LAK on r2SCAN geometries run on amorphous Ga-Zn oxide (Ga:Zn = 1:2), O atom (bonded to 4 Zn; 3.83 Å from the defect) at interstitial H (charge +1; as a hydroxyl; nearest metals Zn at 2.4 Å, Ga at 2.4 Å, Zn at 2.5 Å, Zn at 2.7 Å and Ga at 2.9 Å) (remark: such values missed their lab check; a learned potential made the glass) finished: C_Q(¹⁷O) = 4.04 MHz
transition-state theory with Eckart tunneling on r2SCAN-D4//ωB97X-D3(BJ) run on SnCl4 + (CH3)3CNH2 → Sn((CH3)3CNH)Cl3 + HCl (protonolysis, gas phase) (remark: the same calculation in ωB97M-V missed its lab check on rates) finished: log10(k_∞/cm³ molecule⁻¹ s⁻¹) at 100 °C = -18.8, log10(k_∞/cm³ molecule⁻¹ s⁻¹) at 200 °C = -17.9, log10(k_∞/cm³ molecule⁻¹ s⁻¹) at 300 °C = -17.4, log10(k_∞/cm³ molecule⁻¹ s⁻¹) at 400 °C = -17.0
rev-vdW-DF2 run on a-InGaZnO4 terminated by OH at an areal density of 6.9 nm⁻², band of the Ga-O stretch of OH bonded to Ga (mixed with the Al-C stretch of CH3 bonded to Al; the higher in wavenumber of 2 such; 2 modes per cell) at the reacting site after the step O-H* + O-AlMe2* → (O)2AlMe* + CH4 (earlier: AlMe3 monomer binds at O-H and loses Me as CH4), 1.2 nm² cell (remark: such values missed their lab check in r2SCAN+rVV10; one small patch, and a learned potential made the glass; the product may have lower forms) finished: harmonic vibrational frequency (intensity-weighted average) = 659 1/cm
HSE06 on r2SCAN geometries run on rutile-phase GeO2 (space group P42/mnm) with 6.25% of the Ge atoms replaced by Zr (2.2×10²¹ cm⁻³), periodic array of neutral dopants, at the undoped r2SCAN lattice, no spin-orbit coupling (remark: not checked against measurements) finished: mean energy of the third-lowest Zr d level in the conduction band (above the valence band edge) = 6.93 eV, bottom of the third-lowest Zr d level in the conduction band (above the valence band edge) = 6.89 eV, top of the third-lowest Zr d level in the conduction band (above the valence band edge) = 6.99 eV, filling of the third-lowest Zr d level in the conduction band = 0.0 %, share on Zr of the third-lowest Zr d level in the conduction band = 70 %
LAK on r2SCAN geometries run on amorphous InGaO_x (In/Ga = 1/5), Ga atom (bonded to 4 O at 1.80 to 1.88 Å) (the higher in coupling of 2 such), defect-free, quenched sample 4 (remark: such values missed their lab check; a learned potential made the glass) finished: ⁷¹Ga quadrupole coupling constant (C_Q) = 25.0 MHz
ωB97M-V//ωB97X-D3(BJ) run on gas-phase dissociation AlMe2(iPr-amd)⁺ → AlMe2 + iPr-amd⁺ (rearranged), iPr-amd: N,N'-diisopropylacetamidinato (remark: not checked against measurements) finished: energy change on dissociation at 0 K = 3.33 eV
r2SCAN+rVV10 run on ordered Mg0.75Cd0.25Te (P-43m), Si at the Mg position, an ordered alloy finished: nearest-neighbour Si–Te distance, charge state -1 = 2.76 Å, magnitude of the Si displacement from its lattice site for defect charge -1 = 1.43 Å
DD-r2SCAN run on beta-Ga2O3, H interstitial adjacent to a Ga-site vacancy, on the Ga site with 4 O neighbours at a mean 1.84 Å, net spin 2 μB at charge +2 and 1 μB at charge +1 (remark: the same atoms are lower as another defect; the carrier changes its orbital on the way; one vibration describes it poorly; the host also self-traps holes; from an extrapolated curve; such barriers missed their lab check, and real ones can be far lower) finished: classical h⁺ capture barrier (CCD curve crossing, q_initial = +1) = 0.00 eV
GGA-PBEsol run on monoclinic HfO2 (P21/c) alloyed with Ce at 12.5% of the metal sites, clamped to the polar phase's (001) plane at -2% biaxial strain, in its own lowest orientation, one quasi-random Hf28Ce4O64 cell (remark: not checked against measurements; the monoclinic phase is strongly distorted) finished: ε_r^S (static, mean) = 20.5, out-of-plane static permittivity at fixed strain, long axis along the film normal and twofold axis in plane = 18.6, one third of the trace of the optical dielectric tensor = 5.28, minimum principal static dielectric constant (clamped, constant strain) = 18.3, median principal value of the static relative permittivity tensor, constant strain = 19.1, ε_max^S (static, largest principal value) = 24.0
HSE run on GaN, native N interstitial adjacent to Sc at the Ga position, charge +2, spin 1/2, about Cs symmetry finished: net spin magnetization summed over all Ga sites = 0.08 electrons, net spin magnetization summed over all N sites = 0.90 electrons, net spin magnetization summed over all Sc sites = 0.02 electrons
G0W0@ωB97X-D3(BJ)//ωB97X-D3(BJ) run on gaseous AlH2Et, name: ethyldihydridoaluminium finished: electron binding energy of occupied level 1, numbered downward from the highest with degenerate levels taken together = 10.2 eV
HSE06-D3//r2SCAN+rVV10 run on adsorption structure of SiF4 on bare, non-hydroxylated β-Si3N4(0001), coverage 0.67 per nm², reacted: split into SiF3 (on N and Si) and F (on Si), 1 Si-F bond opened (remark: not checked against measurements; the surface is metastable, as it has a lower form; other products may be lower) finished: E_ads for reactive adsorption from the gas phase (negative if exothermic) = -4.10 eV
PBEsol on HSE06 geometries run on c-In2O3, Tc at the In position, charge +1, spin 3/2, on the In site with 6 O at a mean 2.18 Å, about S6 symmetry, nucleus: O with 4 In at 2.12 to 2.24 Å, 4.01 Å from the atom with the most spin, mean of 6 alike finished: a_iso(¹⁷O) = -0.31 MHz, axial component of the ¹⁷O hyperfine tensor, (A∥ − A_iso)/2 = -0.19 MHz, eQV_zz/h at the ¹⁷O nucleus = 1.55 MHz, net spin within the atom's Voronoi cell = 0.002 electrons
PBEsol on HSE06 geometries run on AlN, Li at the Al position adjacent to Ge at the Al position, charge 0, spin 1/2, about Cs symmetry, nucleus: Ge with 4 N at 1.82 to 1.89 Å, part of the defect, 4.93 Å from the atom with the most spin finished: e²qQ/h of ⁷³Ge = 20.7 MHz, net spin within the atom's Voronoi cell = 0.001 electrons
r2SCAN ΔSCF on r2SCAN+rVV10 geometries run on Cl-terminated Si0.5Ge0.5(100)-(2×1) (one Cl per dimer atom), Xe atom (no bond to the surface) of reacted XeF2 (split into Xe (with no bond to the surface), F (on Ge and Si) and F (on Si)), coverage 0.82 per nm² (remark: not checked against measurements; one random arrangement of the alloy; other products may be lower) finished: E_B(Xe 3d5/2) − E_B(Xe 3d5/2 of Xe bonded to 2 F in gas-phase XeF2) = -4.24 eV, initial-state term of ΔE_B(Xe 3d5/2) relative to Xe attached to 2 F in XeF2 gas = -3.23 eV, Xe 3d5/2 BE shift due to final-state effects, referenced to Xe with 2 bonded F neighbors in XeF2 vapor = -1.01 eV
HSE06 ΔSCF on r2SCAN+rVV10 geometries run on hydroxylated (-111) surface of monoclinic HfO2 (2.3 terminal OH/nm², 2.3 bridging OH/nm², 2.3 H2O/nm²), Br atom (bonded to Hf of the surface; accepting 2 H bonds from O) of reacted HBr (split into Br (on Hf) and H (on O)), coverage 0.76 per nm² (remark: its lab check passed, but had no case like this; other products may be lower) finished: Br 3d5/2 core-level binding energy (CLBE, from the surface's pre-adsorption vacuum level, aligned to one measured peak) = 73.30 eV